r²SCAN+SOC gives LiCuPdLa in R3m, rhombohedral a density of states within about 0.2 eV of the Fermi level of 0.456 states/eV per atom and a mean Fermi velocity of 4.621 10⁵ m/s.
DFT-PBEsol gives Ni6PtPd in P-6m2, hexagonal (spins alternating (0001) planes) a spin polarisation near the Fermi level of -2.85 %, a largest spin moment on one atom of 0.239 μB and an energy relative to the ferromagnetic start of 51.92 meV per Ni atom.
DFT-PBEsol gives Zn3Cd2MgS6 in P3m1, trigonal (+2% biaxial strain in the (11-20) plane, other dimensions held) a calculated smallest direct gap of 1.251 eV.
DFT (r2SCAN) gives Co6N in P-31m (spins alternating (0001) planes) a density of states within about 0.2 eV of the Fermi level of 0.870 states/eV per atom and a largest spin moment on one atom of 1.553 μB.
r²SCAN+D4 gives ZnMg4S5 in R-3m, rhombohedral a mean electron effective mass of 0.38 electron masses.
SevenNet-0 (machine-learned potential) gives Cd2SSe in Cccm, orthorhombic an energy relative to the I41/amd order of 1.654 meV/atom.
TM predicts that Co4NiAg3 in R-3m (remark: doubtful: it includes the strain energy of another functional's geometry) has a formation energy of 0.40 eV per atom.
PET-MAD-S 1.6 (machine-learned potential) gives Al5SeP4 in R-3m a shear modulus (Hill average) of 58.37 GPa, a Young's modulus (Hill average) of 146.6 GPa, an elastic constant C11 of 187.5 GPa, an elastic constant C12 of 61.16 GPa, an elastic constant C13 of 53.59 GPa and an elastic constant C33 of 187.6 GPa.
v2-sregTM gives Co4Ir2MoTa in Cmmm, orthorhombic a density of states within about 0.2 eV of the Fermi level of 0.577 states/eV per atom, a spin polarisation near the Fermi level of 6.23 % and a largest spin moment on one atom of 0.546 μB.
TM gives CoCrCaC2 in I-4m2, tetragonal (spins parallel) a density of states within about 0.4 eV of the Fermi level of 0.590 states/eV per atom and a spin polarisation near the Fermi level of -18.17 %.
DFT-PBEsol predicts that Cu5NiRh4 in P3m1, trigonal (-1% biaxial strain in the (0001) plane) has a volume of 12.2 Å³ per atom.
PET-OMat-S (machine-learned potential) gives KH (potassium hydride) in Fm-3m, cubic a shear modulus (Hill average) of 10.41 GPa, a Young's modulus (Hill average) of 24.79 GPa, an elastic constant C11 of 28.06 GPa, an elastic constant C12 of 6.04 GPa, an elastic constant C44 of 10.02 GPa and a Poisson's ratio (Hill average) of 0.191.
DFT-PBEsol predicts that BaHfS3 (barium hafnium sulfide) in R-3, rhombohedral has an onset of strong absorption (10 per μm) of 2.644 eV, a reflectance at 589 nm of 26.51 %, a refractive index at 589 nm of 3.123, an extinction coefficient at 589 nm of 0.000, a refractive index at 193 nm of 2.159 and an extinction coefficient at 193 nm of 1.945.
EAM (force field) gives Ni3Pt4Co in I4/mmm, tetragonal (at 1.5 GPa) a volume of 12.6 Å³ per atom.
DFT (r2SCAN) gives VTiMnO4 in Cm, monoclinic a lattice constant a of 10.55 Å, a lattice constant b of 2.967 Å, a lattice constant c of 5.419 Å, a density of 4.885 g/cm³, a mean distance to the nearest neighbour of 1.988 Å and a β of the conventional cell of 119.3 °.
DFT (r2SCAN) gives FeMnNbHf in F-43m, cubic a lowest optical phonon at the zone centre (negative if imaginary) of 199.5 cm⁻¹.